First-principles data

crystal & space group & system & theory & result \\
\hline
AgLaO$_{6}$V$_{2}$ & P4/mmm & - & GGA-PBE & near-Fermi-level density of states (DOS, window half-width ≈ 0.2 eV) 0.270 states/eV per atom; largest local spin magnetic moment μ$_{spin}$ 0.762 μB \\
AsPdRe & P-62m & - & MS2 & near-Fermi-level density of states (DOS, window half-width ≈ 0.2 eV) 0.777 states/eV per atom \\
Ge$_{2}$NiPt$_{3}$Si$_{2}$ & Pm & +1.6% biaxial strain in the (010) plane & vdW-DF-cx & near-Fermi-level density of states (DOS, window half-width ≈ 0.2 eV) 0.297 states/eV per atom; strain-induced change in total energy 3.665 meV atom⁻¹; ⟨σ$_{∥}$⟩ (tension positive) 2.439 GPa \\
C$_{3}$Nb$_{2}$Ta & Immm & -1.2% biaxial strain in the (100) plane & GGA-PBE & near-Fermi-level density of states (DOS, window half-width ≈ 0.2 eV) 0.333 states/eV per atom; strain-induced change in total energy 6.731 meV atom⁻¹; ⟨σ$_{∥}$⟩ (tension positive) -7.960 GPa \\